Computed values

At the PBEsol ΔSCF on r²SCAN+rVV10 geometries level, a surface Hf atom (bonded to 6 O, and to I of the adsorbate; 1.6 Å below the adsorbate-free surface's top heavy atom) beside intact adsorbed EtI on hydroxylated m-HfO2(-111) slab with 2.3 singly coordinated and 2.3 bridge-bonded OH groups per nm² of surface (at a coverage of 0.76/nm²) (remark: its lab check passed, but had no case like this; less sure for a transition metal in a compound) shows a hafnium 4f7/2 core-electron binding energy shift (ΔCEBE) from the same level in the substrate of 0.20 eV.